* Y2TaVO8 in I-4m2: OFR2 directionally averaged hole effective mass (harmonic mean) 6.860 m₀
* tetragonal Cs₂RbKS₂ in P4̄m2: SCAN+rVV10 directionally averaged hole effective mass (harmonic mean) 2.267 m₀, Rb₃KS₂–Cs₃KS₂ mixing energy (P4̄m2 endmembers as reference) 11.75 meV per atom
* orthorhombic Sr₂OBr₂ in Ibam: r²SCAN+D3(BJ) (remark: doubtful) directionally averaged hole effective mass (harmonic mean) 2.492 m₀
* trigonal SrSnP₂O₈ in P3̄: GGA-PBEsol directionally averaged hole effective mass (harmonic mean) 1.901 m₀, arithmetic mean of the Voigt and Reuss shear moduli 34.02 GPa, isotropic Young's modulus in the Voigt–Reuss–Hill (VRH) scheme 83.78 GPa, elastic stiffness constant C11 104.5 GPa, elastic stiffness constant C12 15.91 GPa, elastic stiffness constant C13 36.14 GPa
* triclinic CaB₂ZrS₃O₃ in P1: GGA-PBEsol directionally averaged hole effective mass (harmonic mean) 1.125 m₀, arithmetic mean of the Voigt and Reuss shear moduli 35.77 GPa, isotropic Young's modulus in the Voigt–Reuss–Hill (VRH) scheme 91.74 GPa, Voigt-Reuss-Hill Poisson ratio ν_VRH 0.282, polycrystalline P-wave velocity 5.973 km s⁻¹
* AcLaTl2Se3S in Pm: LAK directionally averaged hole effective mass (harmonic mean) 0.411 m₀
* rhombohedral Na₂ScO₆Cl in R3̄: rVV10 directionally averaged hole effective mass (harmonic mean) 3.685 m₀, arithmetic mean of the Voigt and Reuss shear moduli 71.49 GPa, isotropic Young's modulus in the Voigt–Reuss–Hill (VRH) scheme 179.4 GPa, elastic stiffness constant C11 229.2 GPa, elastic stiffness constant C12 74.38 GPa
* monoclinic Li₅InO₄ in C2/m: r²SCAN+D3(BJ) (remark: doubtful) directionally averaged hole effective mass (harmonic mean) 1.060 m₀